Q: What does r2SCAN meta-GGA give for V2FeSi (space group Ama2)?
A: The E_f is -0.41 eV/atom.

Task: estimate the r2SCAN+rVV10 result for C20H30Cl2MnN8O4 (space group P-1).
Answer: E_f -0.19 eV/atom

Q: What does r2SCAN+U+rVV10 give for Rb2VI4Cl2 (space group C2/m)?
A: The b-axis hole effective mass is 0.58 m0, the hole mass parallel to the c-axis is 0.68 m0 and the mh* (⊥ bc plane) is 7.0 m0.

Task: estimate the r2SCAN meta-GGA result for BaGaN (space group C2/m).
Answer: atomic volume 23.6 Å³ per atom

Task: estimate the r2SCAN meta-GGA result for K3Ti2NbO8 (space group P-3m1).
Answer: electric field gradient Vzz at Ti -4.73 ×10²¹ V/m², (Vxx − Vyy)/Vzz at the Ti site 0.00, magnitude of the Ti quadrupole coupling constant 28.2 MHz, highest pure quadrupole resonance frequency of titanium 6.05 MHz, electric field gradient Vzz at Nb -1.19 ×10²¹ V/m² and (Vxx − Vyy)/Vzz at the Nb site 0.00

Q: What does r2SCAN+rVV10 shifted to the HSE06 gap give for CsTiSeS2 (space group P-1)?
A: The theoretical E_onset − Eg is 0.16 eV, the photon energy at which the direct absorption coefficient reaches 10 μm⁻¹ is 2.37 eV, the α_direct at λ = 589 nm is 2.8 per μm and the limiting efficiency of a 0.5-micrometre-thick solar cell based on the direct absorption spectrum is 22.4 %.

Task: estimate the r2SCAN meta-GGA result for La2Mn2C2N (space group C2/m).
Answer: theoretical energy band gap 0.00 eV

Q: What does r2SCAN meta-GGA give for MoMn2Ir (space group Imm2)?
A: The largest spin magnetic moment in an atom-centered sphere is 3.42 μB.